First-principles data

Calculations on CsBaCaH<sub>3</sub>S (P4/nmm) with HSE06 hybrid DFT yield a calculated minimum direct band gap of 3.77 eV and a calculated band gap in the presence of spin-orbit coupling of 3.71 eV. Calculations on a (100) slab of (CO<sub>2</sub>)(TeF<sub>6</sub>) (Cmmm) with r²SCAN+rVV10 yield a specific surface energy of 0.12 J m-2. With HSE06 hybrid DFT, we obtain for Ac4Be3O9 (Aem2) a calculated E<sub>g</sub> of 5.42 eV. Calculations on a (110)-oriented SrLaPSe surface (P4/mmm) with r2SCAN meta-GGA yield a specific surface energy of 0.52 J m-2.